* KBaSb (space group P6_3/mmc, No. 194): G0W0 from r2SCAN (with r2SCAN's spin-orbit coupling added) theoretical Eg^dir (G0W0+SOC) 1.32 eV, theoretical difference between the direct and fundamental band gaps (G0W0+SOC) 0.24 eV
* ScPtCd (space group I4mm, No. 107): r²SCAN E_f -0.9 eV atom⁻¹
* GaF2 (space group Pmma): r2SCAN+rVV10 E_f -2.5 eV atom⁻¹
* Sc3PdC4 (space group Immm, No. 71): r2SCAN, from the optical spectrum plasma frequency ωp of the free electrons 2.89 eV
* ZnB2N2 (space group P-3m1, No. 164), wavelength: 633, thickness: 10: PBEsol minimum ħω_p over polarizations 0.01 eV, spectral width of the transparent region above the lowest plasmon frequency 0.22 eV, 633 nm reflectivity 25 %, −ε1/ε2 at 633 nm 0.00, CIELAB lightness 64, a* (CIE 1976 L*a*b*) -14
* UMoCo2 (space group P222_1, No. 17): r²SCAN majority-minus-minority spin polarisation of the current 0.0 %, minimum plasma frequency over all directions 1.53 eV, largest principal plasma frequency 1.92 eV, product of bulk resistivity and electron mean free path 23.0 10⁻¹⁶ Ω m², best-axis resistivity scaling figure of merit ρ0 × λ 19.4 10⁻¹⁶ Ω m², highest ρλ among the transport axes 26.0 10⁻¹⁶ Ω m²
* cubic K2SiF6 (space group Fm-3m): r²SCAN high-frequency dielectric constant ε∞ 1.86, wavenumber of the lowest optical phonon at the Γ point 69 cm⁻¹, maximum phonon frequency ω_max at Γ (with NAC) 807 cm⁻¹
* La2GeI2 (space group P-3m1, No. 164): r2SCAN+rVV10 hole effective mass in the heaviest direction 20.17 m_0, splitting between the top two valence bands at the VBM 0.00 eV, minimum CB to CB+1 separation ΔE_min around the CBM 1.63 eV, minimum energy spacing between the highest and second-highest valence bands near the band edge 0.00 eV, absolute CBM offset between spin channels 0.00 eV, absolute VBM offset between spin channels 0.00 eV
* Ca2AlVO6 (space group P2_1/c, No. 14): r2SCANh net magnetic moment μ 0.0 μ_B/atom
* ottemannite (ditin trisulfide): r²SCAN volumetric mass density 4.46 g cm⁻³, E_hull (compound itself excluded from the hull) -2 meV/atom, atomization energy per atom 3.54 eV atom⁻¹ [experimental value: density = 4.806 g/cm³ (ottemannite, calculated from X-ray cell)]
* KP2N3F2 (space group Pmn21): r²SCAN volume per atom 13 Å³/atom
* Nb2CS (space group R3m, No. 160): r²SCAN net magnetic moment μ 0.0 μ_B/atom
* PbSnS2 (space group Pmc2_1, No. 26): r²SCAN m*_DOS,e 0.41 m_0, lightest principal electron mass 0.16 m_0, largest principal value of the conduction-band effective mass tensor 0.36 m_0, energy of the next band above the CBM at the same k-point, relative to the CBM 0.94 eV, hole density-of-states effective mass 0.88 m_0, lowest hole effective mass in any crystal direction 0.24 m_0
* Na4SnSb3 (space group Amm2, No. 38): r2SCAN+rVV10 E_hull (compound itself excluded from the hull) 44 meV/atom, DOS at the Fermi level 0.18 per eV per atom
* SrCaTl6 (space group P4/mmm, No. 123): PBEsol, at 300 K with vibrations finite-temperature volume V at 300 K (DFT-PBEsol, vibrations included) 28.78 Å³/atom
* CrB-type ThRu: r2SCAN, from the optical spectrum plasma frequency ωp of the free electrons 4.27 eV
* MgRh3SiB (space group P-62m, No. 189): r²SCAN E_f -0.7 eV atom⁻¹
* AgPbBiSe3 (space group P3m1, No. 156): HSE06 theoretical smallest valence-to-conduction band separation at the same k-point 0.93 eV [experimental value: AgPbBiSe3 (cubic, Fm-3m): band gap = 0.48 eV]
* CaZnSi (space group P6_3/mmc, No. 194): HSE06 theoretical Eg 0.0 eV
* BaMgSn3 (space group I4mm, No. 107): r²SCAN net magnetic moment μ 0.0 μ_B/atom
* NaPd3Sb2 (space group P6mm): r²SCAN E_f -0.4 eV atom⁻¹
* LiPd4InGe (space group P4/mmm, No. 123): r²SCAN ρ(300 K) for 8 nm × 8 nm wire from r2SCAN 15.9 μΩ·cm
* rubidium hexafluorozirconate (space group P-3m1, No. 164): r²SCAN high-frequency dielectric constant ε∞ 2.20
* KCuPtS3 (space group Cmcm, No. 63): r²SCAN theoretical Eg 0.0 eV